the gas-phase dissociative ionization e⁻ + InMe2(iBu) → InMe2⁺ + iBu + 2 e⁻ was studied in PBE0-D3(BJ)//ωB97X-D3(BJ) (remark: not checked against measurements), where its thermodynamic energy threshold E_thr at 0 K equals 8.26 eV.